Crystal	Case	Functional	Remark	Energy relative to 0.625 perovskite BaTiO3 + 0.375 perovskite YAlO3 [meV per formula unit]
BaTiO<sub>3</sub> in the perovskite structure with 3 Y and 3 Al substituting for Ba and Ti, respectively, per 8 f.u.	one quasi-random realization, no residual stress	HSE06 on r2SCAN+rVV10 geometries	not checked against measurements	420.3